| Compound | Space group | Method | Remark | Formation energy [eV per atom] |
|---|---|---|---|---|
| HfTi3Si4 | Pmmm | SCAN | doubtful: it includes the strain energy of another functional's geometry | -0.49 |